First-principles data

Formula; Space group; Case; Functional; Remark; Activation energy for V-vacancy-mediated diffusion at equilibrium under V-rich conditions, referenced to the most stable site [eV]; Equilibrium activation energy for diffusion by the V vacancy mechanism, relative to its most stable site (N-rich limit) [eV]
VN; P-6m2, No. 187; solute Re atoms, rich limits set by the pure elements or spontaneous vacancies, ignoring other compounds; DFT (r2SCAN); this method missed its lab check; 7.36; 4.65